## MgTiSb2O6 (R3m)
DFT-HSE06 results
calculated E_gap: 4.10 eV